{"formula": "Cu", "sg": "Fm-3m, #225", "case": "zinc as a solute on the (111) face, unreconstructed stepped (332) surface, 11.7 Å wide terraces, close-packed B steps with triangular microfacets, one first-layer Cu at the terrace center replaced by Zn every 7.6 Å parallel to the step", "xc": "DFT-PBEsol", "remark": "converged only to about 0.04 eV", "work function minus that of the bare surface [eV]": 0.03}